We ran r2SCAN on La₅NbO₁₂Ta [C2] and found that its average DOS within approximately ±0.4 eV of the Fermi level is 0.105 states/eV per atom and its formation energy referenced to the C2/m phases of La₅Nb₂O₁₂ and La₅Ta₂O₁₂ is -3.076 meV per atom.

When neutral antisite Si on the Nb sublattice in GeNbSi₃W [P4mm] (cell size N_atoms = 24) is calculated with HISS, the average DOS within approximately ±0.4 eV of the Fermi level is 0.221 states/eV per atom.

We ran r2SCAN on neutral interstitial Zn in CRu₂YZn₂ [P4/mmm] (cell size N_atoms = 24) and found that its average DOS within approximately ±0.4 eV of the Fermi level is 0.373 states/eV per atom.

When Cu₃O₅Sr₂ [Cmmm] is calculated with r2SCAN+SOC, the average DOS within approximately ±0.4 eV of the Fermi level is 0.257 states/eV per atom.

We ran HSE06 on Ca₅Ge₃ [I4/mcm] (remark: doubtful: the average over energy may be far from the value at the Fermi level itself, and can even change the other way) and found that its average DOS within approximately ±0.4 eV of the Fermi level is 0.382 states/eV per atom.

When Ag₇Al [P4/mmm] is calculated with OFR2 (remark: doubtful), the average DOS within approximately ±0.4 eV of the Fermi level is 0.301 states/eV per atom.

When P substituting for C in Sc5C [R-3m] (1 in 4) is calculated with LDA, the average DOS within approximately ±0.4 eV of the Fermi level is 1.411 states/eV per atom.

When a neutral Hf monovacancy in Ga₅HfMg₂ [P1̄] (cell size N_atoms = 32) is calculated with r2SCAN+SOC, the average DOS within approximately ±0.4 eV of the Fermi level is 0.344 states/eV per atom.